Computed values

| Formula | Case | Theory | Remark | Free energy of activation ΔG_act (25 °C, max. rise from reactants or any prior minimum, even off-path) [kJ/mol] | log10(k_Eyring/s⁻¹) per bond at 25 °C with 1 mol/L pre-associated etchant |
|---|---|---|---|---|---|
| reaction of H2SO4 with In(OH)2(H2O)–PH2 (model compound for InP) that cleaves the In–P linkage in aqueous solution | 1 M pre-complexed etchant, +3 explicit H2O, new metal-ligand bond forms first | r²SCAN-D4/SMD//B3LYP-D4 | this method missed its lab check; the metal has fewer neighbors than in many solids, so may react far more easily than its film; the metal may hold too few waters; ωB97M-V's barriers on metals are below measured ones | 75.4 | -0.4 |